{"compound": "Ta on Al's site near the interface of amorphous Al2O3 on amorphous InGa3Zn2O8", "system": "0.1 Å into the amorphous InGa3Zn2O8 from interface 1, at a site bonded to 5 O", "method": "HISS", "remark": "one site in one model; shallow levels aren't counted", "thermodynamically stable charge state for all Fermi levels in the gap of amorphous InGa3Zn2O8 [e]": 2}